DFT results

crystal & space group & system & functional & result \\
\hline
Ni2TaP2 & - & (11-20)-oriented film, ≈15-Å-thick layer, indices in the ordered crystal's lattice basis & vdW-DF-C09 & DOS within ~0.2 eV of E_F 0.566 states/eV per atom \\
trigonal In2Se & #164 & - & LDA (VWN) & DOS within ~0.2 eV of E_F 0.298 states/eV per atom; average v_F 8.272 10⁵ m/s \\